{"formula": "reaction N₂H₄* + O* → NH₂NH* + OH* on Ru(0001) precovered with 5.9 O per nm²", "case": "periodic surface cell of 1.02 square nanometres", "xc": "RPBE//rev-vdW-DF2", "remark": "not checked against measurements", "reaction energy for separately adsorbed reactants and products [eV]": 0.00}
{"formula": "CH₃CH₂I* → CH₃CHI* + H* on Rh(111) already carrying 3.0 × 10¹⁴ CH₂CHCH₂/cm²", "case": "periodic surface cell of 1.01 square nanometres", "xc": "optB88-vdW//rev-vdW-DF2", "remark": "not checked against measurements; the layer rearranges into a higher form than its reference, and a lower one may exist; an adsorbed state may be short-lived", "reaction energy for separately adsorbed reactants and products [eV]": 0.48}
{"formula": "reaction Si2H6* → 2 SiH3* on Ru/Si-terminated CsCl-type RuSi(110) precovered with 12.3 F per nm²", "case": "periodic surface cell of 0.97 square nanometres", "xc": "optB88-vdW//rev-vdW-DF2", "remark": "not checked against measurements; the surface itself rearranges; the layer rearranges into a lower form than its reference; an adsorbed state may be short-lived; it may split as it lands; the layer has a lower arrangement that the search missed; may include a further rebuilding of the surface", "reaction energy for separately adsorbed reactants and products [eV]": 0.24}
{"formula": "CH₂C(O)CHCHCHC(a) → CH₂C(O)CCHCHC(a) + H(a) on the Pt(111) facet", "xc": "RPBE//rev-vdW-DF2", "remark": "not checked against measurements", "reaction energy for separately adsorbed reactants and products [eV]": -0.03}
{"formula": "hydroxylated α-Al2O3(0001), with 15.3 bridging OH per nm²", "case": "reaction O-H* + O-BCl2* → (O)2BCl* + HCl (later ligand exchange; following O-H* + BCl3 → O-BCl2* + HCl; the grafted B is bonded to one O of the surface), 1.37 nm² cell", "xc": "ωB97M-V//r2SCAN+rVV10", "remark": "not checked against measurements", "reaction energy to separated products at the most favorable site found [eV]": -0.17}
{"formula": "reaction Mo(CH2CHCH2)Cp(CO)2* → Mo(CH2CHCH2)Cp(CO)* + CO* on Mo(111)", "xc": "r2SCAN+rVV10//rev-vdW-DF2", "remark": "this method puts whole depositions too far uphill; an adsorbate's ring lies on the surface, and has nearly left its metal", "reaction energy for separately adsorbed reactants and products [eV]": -0.53}
{"formula": "the reaction ZrF4* + Al* → ZrF3* + AlF* on Al-terminated D023-ZrAl3(110)", "xc": "RPBE//rev-vdW-DF2", "remark": "this method puts whole depositions too far uphill", "reaction energy for separately adsorbed reactants and products [eV]": 0.69}
{"formula": "surface reaction Si₂Cl₆* → SiCl₂SiCl₃* + Cl* over ZrSi₂(021), Si-terminated, axes c < a < b", "xc": "r2SCAN+rVV10//rev-vdW-DF2", "remark": "not checked against measurements; an adsorbed state has a lower form, perhaps behind a barrier", "reaction energy for separately adsorbed reactants and products [eV]": -1.73}